crystal, symmetry, method, remark, result
rhombohedral ZnCd5O6, R32, PET-OMat-S (machine-learned potential), -, cell volume per atom 15.4 Å³/atom
trigonal ScTlGeI6, P312, GGA-PBEsol, without LO-TO splitting, top zone-centre optical mode 211 cm⁻¹